DFT results

r2SCAN+rVV10 predicts that a surface Ir atom (bonded to 9 Ir, and to O of the adsorbate; 0.1 Å above the adsorbate-free surface's top heavy atom; one of 2 alike) beside intact adsorbed HCHO on clean Ir(111) surface (coverage 0.98 × 10¹⁴ cm⁻²) (remark: at best metastable, as a reacted form is lower) has a minimum bond distance r_min(Ir–Ir) of 2.67 Å, an Ir-Ir bond length (max) of 2.78 Å and an Ir–O bond length to the adsorbate of 2.16 Å.